Calculated properties

pristine AlN(10-10), ordered monolayer of the phosphonic acid C18H39O3P (R-PO(OH)2 → RPO3H* + H*, R = octadecyl, H* on a surface anion), 3.24 molecules per nm², 1 per cell
functional: rev-vdW-DF2
remark: this kind of calculation missed its lab check; protons moved, so the layer isn't quite the equation's product
monolayer thickness (top atom of the uncoated surface to top atom of the molecules, excluding H): 16.7 angstrom

a-In-Ga-O (cation ratio In:Ga = 1:5), Ga atom (bonded to 5 O at 1.88 to 2.00 Å) (the higher in coupling of 2 such), defect-free, quenched sample 5
functional: HSE06 on r²SCAN geometries
remark: such values missed their lab check; a learned potential made the glass
⁷¹Ga NMR quadrupolar coupling parameter C_Q: 25.1 MHz

reaction cyclo[CH(Si)CHCHCHCH]* → (Cp)* + Si* on Mo/Si-terminated tetragonal MoSi2(110)
functional: harmonic transition-state theory on rev-vdW-DF2
remark: this method missed its lab check on barriers
log10(k_1/s⁻¹), forward step, T = 200 °C: 9.8
log10(k_1/s⁻¹), forward step, T = 300 °C: 10.4
log10(k_1/s⁻¹), forward step, T = 400 °C: 10.8
lg(k_rev/s⁻¹) at 300 °C, site-normalised, unit coverages: 8.3

reaction Al(dmap)Cl2* → Al(dmap)Cl* + Cl* on Al/Cu-terminated η2-CuAl(001) (axes b < c < a), dmap: 1-dimethylamino-2-propoxide
functional: rev-vdW-DF2
remark: this method missed its lab check
activation energy from the adsorbed reactant: 0.16 eV
transition-state energy referenced to the vapor-phase reactant: -1.84 eV

Mg_Zn–Mg_Zn pair at the 180° (21-30) domain wall in wurtzite ZnO, an IDB* with a kink every 2½ cells, whose step moves those kinks, charge 0, defect at (0.333, 0.667, 0) and (-0.667, -0.333, 0) of the non-polar parent's cell, one defect per 89 Å² of wall
functional: PBEsol on r²SCAN+rVV10 geometries
remark: not checked against measurements
overall activation energy for the domain wall to cross the defect, easier direction: 0.509 eV
E_a for domain-wall motion past the defect (overall, hard direction): 0.509 eV
total barrier to moving the same area of domain wall with no defect present: 0.482 eV

α-quartz SiO2, substitutional Cd impurity at the Si site (Cd_{Si}), charge -1, spin 1/2, about C1 symmetry, nucleus: O with 1 Si at 1.66 Å and 1 Cd at 2.40 Å, with the most spin
functional: PBEsol on HSE06 geometries
¹⁷O isotropic hyperfine coupling constant: -17.8 MHz
¹⁷O anisotropic hfi parameter (A∥ − a)/2: -88.3 MHz
¹⁷O NQCC: -8.83 MHz
integrated spin magnetization in the atom's Voronoi volume: 0.613 electrons

hydroxylated m-HfO2(-111) slab carrying 2.3 terminal OH and 2.3 bridging OH groups per square nanometre, reaction O-InMe2* + H2O → O-InMe(OH)* + CH4 (co-reactant's ligand exchange; following O-H* + InMe3 → O-InMe2* + CH4; the grafted In is bonded to one O and one OH of the surface), 1.31 nm² cell
functional: r²SCAN+rVV10
theoretical gap between the highest occupied and lowest unoccupied levels of the unreacted thin slab (surface states included): 4.55 eV
theoretical electronic gap of the thin slab model with its surface states in the TS structure: 4.72 eV
theoretical band gap of the thin slab after the reaction step (surface states included, any gas-phase product removed): 4.75 eV

clean Ge(001) 2×1, reaction Bi (second layer) + Ge (top layer) → Bi (top layer) + Ge (second layer) (direct exchange between the top two layers; the two bonded atoms swap places directly, with no adatom or vacancy to help), 2.56 nm² cell
functional: r²SCAN+rVV10
zero-point correction to ΔE_rxn: 0.01 eV